First-principles data

monoclinic HfO2 in P21/c, Sr on Hf's site next to a vacancy of O, on the O site with 3 Hf neighbours at a mean 2.08 Å, net spin 0 μB at charge +2 and 1 μB at charge +1, in a metastable form at charge +1 by HISS (remark: one charge is never the lowest (negative U); the host also self-traps holes; such values missed their lab check) -> vertical emission energy if radiative (hole capture at charge +1) 3.07 eV, vertical photoionization energy (hole release from charge +2) 5.88 eV